DFT results

- amorphous InGaZnO4, O atom (bonded to 2 In and 1 Ga; 2.72 Å from the defect) at interstitial H (charge -1; as a hydroxyl; nearest metals Ga at 2.5 Å, Ga at 2.5 Å, Ga at 2.8 Å, Ga at 2.9 Å and In at 3.0 Å): r2SCAN (remark: not checked against measurements; a learned potential made the glass; metals trap two of the electrons, and in HSE06 such forms are almost never as stable as charge +1; includes a lasting rearrangement of the glass; without the cell's charged background, about 0.2 eV higher per unit of positive charge; with the core hole its sign may differ) initial-state O 1s core-level binding energy shift relative to the O average in the defect-free film -0.16 eV, initial-state O 1s core-level binding energy shift relative to the same atom in the defect-free structure -0.14 eV
- amorphous In-Ga-Zn oxide (In:Ga:Zn = 3:1:2), O atom (bonded to 3 In; to 3 In and 1 Zn without the defect; 2.29 Å from the defect) at an O vacancy holding two H (charge +2; as one H on metal and a hydroxyl; the missing O was bonded to 2 In and 1 Ga; nearest metals Ga at 1.8 Å, In at 2.2 Å, In at 2.4 Å, Ga at 3.4 Å and Zn at 3.5 Å): r2SCAN (remark: not checked against measurements; a learned potential made the glass; without the cell's charged background, about 0.2 eV higher per unit of positive charge; with the core hole its sign may differ) initial-state O 1s core-level binding energy shift relative to the O average in the defect-free film 0.05 eV, initial-state O 1s core-level binding energy shift relative to the same atom in the defect-free structure 0.56 eV